Computed values

Co3NiAl3 intermetallic [R3m, No. 160], (11-20)-oriented surface, 6.6 Å thick film / DFT-PBEsol / density of electronic states g(E) within roughly 0.2 eV on either side of the Fermi level: 1.057 states/eV per atom / spin polarization near EF: -54.87 % / highest spin magnetic moment among all atomic sites: 1.571 Bohr magnetons